According to r2SCAN on HSE06 geometries, the S_O-Mg_Ga complex in monoclinic Ga2O3 (charge 0, spin 1/2, on the O site with 3 Ga at a mean 1.91 Å and the Ga site with 6 O at a mean 2.00 Å, about C1 symmetry, nucleus: Ga with 5 O at 1.93 to 2.08 Å and 1 S at 2.33 Å, 2.33 Å from the atom with the most spin) (remark: this charge is never the stable one; the isotropic part lacks core polarization; in a test radical the isotropic part was over 25% off the all-electron value) has an isotropic ⁶⁹Ga hyperfine coupling a of -45.7 MHz and an axial ⁶⁹Ga hyperfine coupling b (A∥ = a + 2b) of -1.13 MHz.
According to DD-PBE0 on HSE06 geometries, the Sn_Ga-Fe_Ga complex in GaN (charge 0, spin 2, about Cs symmetry, nucleus: Ga with 4 N at 1.91 to 1.98 Å, 3.27 Å from the atom with the most spin, mean of 2 alike) (remark: the isotropic part lacks core polarization) has an isotropic ⁶⁹Ga hyperfine coupling a of 7.99 MHz and an axial ⁶⁹Ga hyperfine coupling b (A∥ = a + 2b) of 0.63 MHz.